Simulation summary

Task: estimate the spin-polarised G0W0 from HSE06 (with r2SCAN+U's spin-orbit coupling added) result for Cu3InO6 (Cmmm).
Answer: splitting between majority- and minority-spin CBMs (HSE06-based G0W0, SOC included) 0.00 eV, SOC-corrected G₀W₀ bandgap (HSE06 starting point) 2.16 eV and E(lowest empty d) − E_CBM (G₀W₀/HSE06 + SOC) 0.00 eV

Task: estimate the r2SCAN+U+rVV10 result for LiSnVO4 (Imma).
Answer: K_0 122 GPa

Task: estimate the r2SCAN meta-GGA result for the (001) facet of MnCo5Ga2 (P4/mmm).
Answer: surface energy γ 2.23 J/m2

Q: What does r2SCAN meta-GGA give for the (112) facet of Ti2Si (I4/mcm)?
A: The surface energy γ is 2.36 J/m2.